WC predicts that Mg₅Se₄SrTe₂ (space group C2) (remark: doubtful: it includes the strain energy of another functional's geometry) has an E_mix (ref. SrMg₅Te₆ and SrMg₅Se₆, both C2/m) of 23.69 meV/atom.